Computed values

Calculations on C_i at an asymmetric Σ27 GB in bcc W ((1 -4 1)/(-11 -4 5), 35.4°) (rank 55 among 77 sites, lowest MLIP energy first, solute density 0.78 nm⁻²) with DFT-r2SCAN (remark: not checked against measurements; may depend on the cell's size) yield a segregation energy relative to the most stable bulk W site (negative = bound) of -0.76 eV.